[GGA-PBE] In₃NSb₂ [#156]: formation energy = 0.20 eV/atom
[PET-MAD-S 1.6 (machine-learned potential)] GaAl₂P₃ [#156]: formation energy = -0.67 eV/atom
[GGA-PBEsol] CdSn₃O₄ [#156]: formation energy = -1.09 eV/atom
[PBE+D3(BJ)] AsBiSe₂Te [#160]: formation energy = -0.17 eV/atom
[GGA-PBE] IrCoAl₂ [#123]: formation energy = -0.78 eV/atom
[GGA-PBEsol] Sn₃Ge₁₃ [#156] (remark: doubtful: it includes the strain energy of another functional's geometry): formation energy = 0.05 eV/atom
[PET-MAD-S 1.6 (machine-learned potential)] Ga₃PAsSb [#156]: formation energy = -0.35 eV/atom
[MACE-MPA-0 (machine-learned potential)] Na₇AgB₄O₁₀ [#1]: formation energy = -2.09 eV/atom
[PBE+D3(BJ)] SbTaF₈ [#10]: formation energy = -2.70 eV/atom
[GGA-PBE] BaTi₂Sb₂S [#123] (remark: doubtful: it includes the strain energy of another functional's geometry): formation energy = -0.98 eV/atom
[GGA-PBE] LiAg₂Tl [#139]: formation energy = -0.11 eV/atom
[GGA-PBEsol] Co3PdB2 [Fmm2], spins ferromagnetic: formation energy = -0.12 eV/atom